Task: estimate the BEEF-vdW result for a neutral platinum antisite on the copper site (site 1 of 3) in Cu3 Pd4 Pt1 [Pmma] (supercell size: 32 atoms).
Answer: average DOS within approximately ±0.4 eV of the Fermi level 0.940 states/eV per atom

Q: What does DFT-r2SCAN give for Ag2 Cu1 Mg1 [I4/mmm]?
A: The formation energy from the elements is -0.05 eV/atom.

Q: What does AM05 give for substitutional zinc on the aluminum site in Al3 Ti4 [Cmmm] (1 of 12 replaced)?
A: The average DOS within approximately ±0.4 eV of the Fermi level is 0.734 states/eV per atom.

Q: What does DFT-PBEsol give for substitutional lanthanum on the strontium site (14-fold site) in Bi3 Sr5 [P63/mcm] (1 of 20 replaced)?
A: The average DOS within approximately ±0.4 eV of the Fermi level is 0.403 states/eV per atom.

Q: What does LC-ωPBE give for Cd1 Ge1 Hg1 Te4 [C2] (remark: doubtful: it includes the strain energy of another functional's geometry)?
A: The alloy formation enthalpy from the I-42m parent compounds Hg2GeTe4 and Cd2GeTe4 is 0.758 meV/atom.

Q: What does DFT (LDA) give for Al2 Cu1 Ga1 Ir2 Ti3 (010) [Amm2] (18.6 Å thick)?
A: The average DOS within approximately ±0.2 eV of the Fermi level is 0.614 states/eV per atom.

Q: What does DFT-HSE06 give for substitutional manganese on the tin site in D019 Ti3Sn [P63/mmc] (dopant: Mn, 25%)?
A: The spin polarization near EF is 17.11 %, the M_tot per cell is 2.943 μ_B and the maximum spin magnetic moment on a single atom is 4.378 μ_B.

Task: estimate the DFT-r2SCAN result for neutral interstitial selenium in Mo3 S1 Se7 W1 [P3m1] (36 atoms per supercell, pure elements as reference) (remark: doubtful: it includes the strain energy of another functional's geometry).
Answer: E_form 2.34 eV

Q: What does HISS give for Cu2 O1 (311) [Pn-3m] (3.8 Å thick)?
A: The calculated Eg^dir is 1.903 eV.
As measured, bulk Cu2 O1 (cuprite, Pn-3m) has a band gap of 2.06 eV.

Task: estimate the DFT-r2SCAN result for the (001) surface of Ag2S [P212121] (3.5 Å film).
Answer: ionization potential (IP) 4.61 eV

Q: What does DFT-r2SCAN give for a (110) film of HfCu2In (about 9 Å thick, with Co for the outermost Cu) (remark: doubtful)?
A: The maximum spin magnetic moment on a single atom is 1.116 μ_B.

Q: What does DFT-PBEsol give for a neutral copper interstitial in As5 Ga6 Sb1 [Pm] (supercell size: 48 atoms)?
A: The calculated HOMO-LUMO energy gap ΔEHL is 0.000 eV.

Task: estimate the DFT (LDA) result for Ba1 Ga2 Ge2 (10-11) [P-3m1] (13.4 Å thick) (remark: doubtful: it includes the strain energy of another functional's geometry).
Answer: γ_surf 0.51 J m⁻²

Q: What does DFT-HSE06 give for the (110) surface of CsBaIrH6 [F-43m] (8.8 Å film)?
A: The calculated band gap Eg is 3.49 eV.

Task: estimate the B3LYP result for Ca2 O7 Ta2 [Fd-3m].
Answer: calculated max. energy gap near EF 4.085 eV and calculated HOMO-LUMO energy gap ΔEHL 4.085 eV

Task: estimate the DFT-HSE06 result for the (10-10) surface of ZrNi3Zn2 [P-3m1] (7.2 Å film) (remark: doubtful: it includes the strain energy of another functional's geometry).
Answer: γ_surf 1.79 J m⁻²